Simulation summary

Task: estimate the r2SCAN+SOC result for tetragonal IrRh₃(1 0 0) (I4/mmm, #139) (9.5 Å slab) (remark: doubtful).
Answer: near-Fermi-level density of states (DOS, window half-width ≈ 0.2 eV) 1.371 states/eV per atom

Task: estimate the r2SCAN meta-GGA result for monoclinic SrCoTeO₅(0 1 0) (C2/c, #15) (9.4 Å slab).
Answer: calculated energy gap 0.26 eV

Task: estimate the HSE06 hybrid DFT result for orthorhombic Mn₂Co₃Al(0 1 0) (Cmmm, #65) (11.9 Å slab).
Answer: magnetization M 1.86 Bohr magnetons per atom

Q: What does PET-MAD-S 1.6 (machine-learned potential) give for orthorhombic Ru₂AlP(1 0 0) (Cmcm, #63) (6.1 Å slab)?
A: The surface formation energy is 2.21 J/m2.

Task: estimate the GGA-PBEsol result for monoclinic Fe₁₀Si(1 0 0) (C2/m, #12) (9.9 Å slab).
Answer: workfunction 4.13 eV

Task: estimate the GGA-PBEsol result for a (100)-oriented film of YZnGa₃ (t ≈ 8 Å, outermost Ga atoms replaced with Sn).
Answer: workfunction 3.90 eV

Task: estimate the HSE06 hybrid DFT result for trigonal ZrTa₂SiC₄(11-20) (P3m1, #156) (6.7 Å slab).
Answer: calculated Eg (direct) 0.800 eV

Task: estimate the HSE06+D3(BJ) result for a two-dimensional (2D) nanosheet of monoclinic TaPt₂S₂Se₄ (Cm, #8) (2-layer slab).
Answer: calculated energy gap 0.00 eV

Task: estimate the GGA-PBEsol result for the (100) surface of MoPtNi2 (I4/mmm) (7.5 Å film).
Answer: surface formation energy 2.70 J/m2

Q: What does r2SCAN meta-GGA give for orthorhombic ordered Sn₀.₂₅Ge₀.₇₅Se₀.₇₅S₀.₂₅ (Amm2, #38)?
A: The calculated energy gap is 0.64 eV.

Q: What does HSE12s give for the (11-20) surface of MnFe3Ni (R3m) (6.1 Å film) (remark: doubtful: the run may have ended in a false, metastable or unconverged electronic or spin state)?
A: The near-Fermi-level density of states (DOS, window half-width ≈ 0.2 eV) is 0.259 states/eV per atom and the spin polarization around the Fermi energy is -0.21 %.

Q: What does r2SCAN meta-GGA give for rhombohedral Mg₅In(10-10) (R32, #155) (7.9 Å slab)?
A: The near-Fermi-level density of states (DOS, window half-width ≈ 0.2 eV) is 0.421 states/eV per atom.

Task: estimate the SevenNet-0 (machine-learned potential) result for monoclinic Sn₃Pb₃O₈ (Pm, #6) (remark: doubtful: it relaxed to a cell whose proportions differ from the given one's by over 8%).
Answer: bulk modulus B0 45 GPa

Task: estimate the r2SCAN meta-GGA result for a (110)-oriented film of CaPdBi (t ≈ 7 Å, outermost Ca atoms replaced with Y) (remark: doubtful).
Answer: near-Fermi-level density of states (DOS, window half-width ≈ 0.2 eV) 0.714 states/eV per atom

Task: estimate the r2SCAN+D3(BJ) result for a neutral Ga vacancy (next to 1 In and 3 Se) in InGa3Se3S (R3m) (32-atom cell).
Answer: mean outward displacement of first-shell atoms from the defect site -0.563 Å and largest host-atom relaxation distance 1.118 Å

Q: What does r2SCAN-L give for Sb_Ti (site 2 of 4) in trigonal ordered Hf₀.₂Ti₀.₈S₀.₈Se₁.₂ (P3m1, #156) (doped with 6.25% antimony)?
A: The near-Fermi-level density of states (DOS, window half-width ≈ 0.4 eV) is 0.317 states/eV per atom.

Task: estimate the optB88-vdW result for neutral V_Tl in tetragonal TlCuF₃ (I4/mcm, #140) (supercell size: 30 atoms).
Answer: near-Fermi-level density of states (DOS, window half-width ≈ 0.4 eV) 0.280 states/eV per atom

Q: What does DFT-LDA give for C_N in tetragonal Ga₄NAs₂Sb (I-42m, #121) (1 of 4 replaced) (remark: doubtful: it includes the strain energy of another functional's geometry)?
A: The ΔE_sub is 2.43 eV.

Q: What does HSE06 hybrid DFT give for neutral Oᵢ in orthorhombic BaGa₂Si₂ (Cmcm, #63) (30-atom supercell, elemental reference states) (remark: doubtful: it includes the strain energy of another functional's geometry)?
A: The ΔEf is -3.42 eV.

Task: estimate the r2SCAN meta-GGA result for tetragonal ScTiPd₂(1 1 0) (P4/mmm, #123) (4.5 Å slab) (remark: doubtful).
Answer: near-Fermi-level density of states (DOS, window half-width ≈ 0.2 eV) 1.070 states/eV per atom

Task: estimate the GGA-PBEsol result for neutral V_N (site 2 of 2) in trigonal Al₄N₂PAs (P3m1, #156) (32-atom supercell, elemental reference states).
Answer: ΔEf 3.33 eV

Q: What does r2SCAN meta-GGA give for a neutral Sn vacancy in Ru2GeSn (P4/mmm) (32-atom cell)?
A: The near-Fermi-level density of states (DOS, window half-width ≈ 0.4 eV) is 0.337 states/eV per atom.

Task: estimate the r2SCAN+SOC result for tetragonal V₇Rh(1 0 0) (I4/mmm, #139) (6.3 Å slab).
Answer: near-Fermi-level density of states (DOS, window half-width ≈ 0.2 eV) 1.281 states/eV per atom

Task: estimate the HSE03 result for tetragonal SrMgRh₂Ge₂ (P4mm, #99).
Answer: near-Fermi-level density of states (DOS, window half-width ≈ 0.4 eV) 0.326 states/eV per atom